Formula; Space group; Theory; Remark; Formation energy referenced to the R-3m phases of Y2Rh3Ge and Y2Co3Ge [meV per atom]
Y2Co2RhGe; C2/m; WC; doubtful: it includes the strain energy of another functional's geometry; -0.584